With RPA@r2SCAN, we obtain for CaIrRuSi2 (I-4m2, #119) a ΔE_f of -0.79 eV atom⁻¹.